Simulation summary

Formula & System & Functional & Remark & Final-state term in ΔE$_B$(Hf 4f), taking the interior mean of the defect-free amorphous HfO$_2$ as zero [eV] \\
\hline
amorphous HfO2 on amorphous SiO2 & Hf atom (bonded to 5 O at 1.94 to 2.15 Å; 2.2 Å from the defect's centre; 0.8 Å into the amorphous HfO2 from the interface) at an O vacancy (charge +1; spin moment 1 μB; 2.7 Å into the amorphous HfO2 from the interface) in a stack & PBEsol ΔSCF on HSE06 geometries & atoms' shifts narrowly missed their lab check; one small model of the interface; includes a wider rearrangement of the stack; includes a move of the unpaired electrons, which photoemission may not show; the frozen core made Hf's shifts 21% too large in test molecules & -0.27 \\